gaseous Mg(O2CH), name: (formato)magnesium by ωB97X-D3(BJ) -> E_ZPE 0.644 eV, lowest vibrational frequency in the harmonic approximation 264 1/cm, highest vibrational frequency in the harmonic approximation 3072 1/cm
Ru(0001)-(2×2) with 0.25 ML of O in hcp sites, C atom (bonded to H, 2 C and Co; one of 9 alike) of intact adsorbed CoCp2, surface concentration Γ = 0.99 nm⁻² by r²SCAN ΔSCF on r²SCAN+rVV10 geometries (remark: not checked against measurements; the hole is probably overscreened in this small cell) -> ΔBE(C 1s) vs. C bonded to 4 H in gas-phase CH4, after adding the work function Φ of the adsorbate-free surface -0.24 eV, core-hole relaxation component of the carbon 1s binding energy shift relative to C bonded to 4 H in an isolated CH4 molecule, vacuum-aligned by adding the work function of the adsorbate-free slab -3.81 eV
orthorhombic TiSi (Pnma, no. 62), free-standing (100) nanofilm (thickness 0.33 nm), 4 atomic planes, both surfaces ending in Ti 0.86 Å above the adjacent Si plane as cut by RPBE on rescaled r²SCAN geometries (remark: this method missed its lab check on elements' work functions) -> work function Φ 3.07 eV
SiHCl2(a) → SiCl2(a) + H(a) on the Rh(111) facet by harmonic transition-state theory on optB88-vdW//rev-vdW-DF2 (remark: the same calculation in rev-vdW-DF2 missed its lab check on barriers; the saddle is mainly another motion than the bond's breaking) -> log10 of the forward rate coefficient in s⁻¹ at 200 °C 10.8, log10 of the forward rate coefficient in s⁻¹ at 300 °C 11.1, log10 of the forward rate coefficient in s⁻¹ at 400 °C 11.4, log10 of the backward rate constant in site⁻¹ s⁻¹ at 300 °C and unit coverages 4.7